DFT results

| compound | case | functional | remark | 0 K thermochemical threshold energy [eV] |
|---|---|---|---|---|
| gas-phase dissociative ionization e⁻ + Ta(NEt)Cl3 → TaCl3⁺ + NEt + 2 e⁻ | - | PBE0-D3(BJ)//ωB97X-D3(BJ) | not checked against measurements | 13.59 |
| the gas-phase dissociative ionization e⁻ + MoCl(OEt) → MoCl + OEt⁺ (rearranged) + 2 e⁻ | - | PBE0-D3(BJ)//ωB97X-D3(BJ) | not checked against measurements | 9.82 |
| gas-phase dissociative ionization e⁻ + i-C3F7OCH3 → (CF3)2CFOCH2 + H⁺ + 2 e⁻ | parent molecule: heptafluoroisopropyl methyl ether | PBE0-D3(BJ)//ωB97X-D3(BJ) | - | 17.72 |
| gas-phase dissociative ionization e⁻ + SeH(OEt) → SeH + OEt⁺ (rearranged) + 2 e⁻ | - | CCSD(T)//ωB97X-D3(BJ) | not checked against measurements | 8.52 |
| the gas-phase dissociative electron attachment e⁻ + AlF3(CO) → AlF2(CO)⁻ (as loosely held pieces) + F | - | ωB97M-V//ωB97X-D3(BJ) | not checked against measurements | 5.01 |
| gas-phase ion-pair dissociation e⁻ + NFCl → NF⁺ + Cl⁻ + e⁻ | - | PBE0-D3(BJ)//ωB97X-D3(BJ) | not checked against measurements | 10.94 |
| dissociative attachment of a free electron to MoOClBr (gas phase, products MoClBr⁻ and O) | - | r²SCAN-D4//ωB97X-D3(BJ) | not checked against measurements | 4.33 |
| gas-phase dissociative electron attachment e⁻ + SnMe3 → SnMe2⁻ + CH3 | - | PBE0-D3(BJ)//ωB97X-D3(BJ) | not checked against measurements | 0.91 |
| gas-phase dissociative electron attachment e⁻ + MgCl(OMe) → MgCl + OCH3⁻ | - | r²SCAN-D4//ωB97X-D3(BJ) | not checked against measurements | 2.37 |
| gas-phase dissociative ionization e⁻ + AlF3(NHMe2) → AlF3⁺ + HNMe2 + 2 e⁻ | - | r²SCAN-D4//ωB97X-D3(BJ) | not checked against measurements | 15.72 |
| O⁺ fragment ion production via e⁻ + AsOI → AsI + O⁺ + 2e⁻ in the gas phase | - | CCSD(T)//ωB97X-D3(BJ) | not checked against measurements | 18.53 |
| gas-phase CO⁺ formation via e⁻ + Ru(C4H6)(CO)3 → Ru(C4H6)(CO)2 + CO⁺ + 2e⁻ | ligand: butadiene | PBE0-D3(BJ)//ωB97X-D3(BJ) | not checked against measurements | 15.80 |
| gas-phase dissociative electron attachment e⁻ + MoMe3 → MoMe2⁻ + CH3 | - | PBE0-D3(BJ)//ωB97X-D3(BJ) | not checked against measurements; a ground state's spin is unsure | 1.98 |
| gas-phase dissociative ionization e⁻ + Sc(OMe)3 → Sc(OMe)2 + OCH3⁺ (rearranged) + 2 e⁻ | - | ωB97M-V//ωB97X-D3(BJ) | not checked against measurements | 12.01 |
| the gas-phase dissociative ionization e⁻ + HfF4(NCMe) → HfF4 + MeCN⁺ + 2 e⁻ | NCMe: acetonitrile | PBE0-D3(BJ)//ωB97X-D3(BJ) | not checked against measurements | 12.56 |
| gas-phase ion-pair dissociation e⁻ + ZrH3 → ZrH2⁺ + H⁻ + e⁻ | - | ωB97M-V//ωB97X-D3(BJ) | not checked against measurements | 9.23 |
| loss of Cl⁻ from SiCl2(OH2) on gas-phase electron attachment to leave neutral SiCl(OH2) | - | ωB97M-V//ωB97X-D3(BJ) | not checked against measurements | 0.99 |
| gas-phase dissociative ionization e⁻ + BCl(NMe3) → B(NMe3) + Cl⁺ + 2 e⁻ | - | CCSD(T)//ωB97X-D3(BJ) | not checked against measurements | 17.74 |
| gas-phase ion-pair formation e⁻ + nacnac → CH3NC(CH3)CHCCH3⁻ + NMe⁺ (rearranged) + e⁻ | parent molecule: the neutral radical of the N,N'-dimethyl-2,4-pentanediiminato ligand | PBE0-D3(BJ)//ωB97X-D3(BJ) | not checked against measurements | 10.66 |
| gas-phase dissociative electron attachment e⁻ + RuCpH → RuH + Cp⁻ | - | ωB97M-V//ωB97X-D3(BJ) | not checked against measurements | 1.97 |
| gas-phase dissociative ionization e⁻ + RhCp(NH3) → Rh(NH3)⁺ + Cp + 2 e⁻ | - | B2GP-PLYP-D3(BJ)//ωB97X-D3(BJ) | not checked against measurements | 9.50 |
| the gas-phase dissociative electron attachment e⁻ + NbO2Cl → NbO2 + Cl⁻ | - | B2GP-PLYP-D3(BJ)//ωB97X-D3(BJ) | not checked against measurements | 1.18 |
| loss of Br⁻ from NbOBr3 on gas-phase electron attachment to leave neutral NbOBr2 | - | r²SCAN-D4//ωB97X-D3(BJ) | not checked against measurements | 0.63 |
| gas-phase dissociative ionization e⁻ + BH(NEt2) → B(NEt2) + H⁺ + 2 e⁻ | - | PBE0-D3(BJ)//ωB97X-D3(BJ) | not checked against measurements | 16.75 |